Simulation summary

At the HSE06 hybrid DFT level, a neutral Pt vacancy defect (site 3 of 4) in Y3Pt8Cu (Cm, no. 8) (36-atom cell, μi = μi(pure element)) (remark: doubtful: it includes the strain energy of another functional's geometry) shows a formation energy of 2.30 eV.
According to GAM, a neutral Pb vacancy defect (site 3 of 7) in Pb7SSe4Te2 (I4mm, no. 107) (28-atom cell, μi = μi(pure element)) (remark: doubtful: it includes the strain energy of another functional's geometry) has a formation energy of 0.88 eV.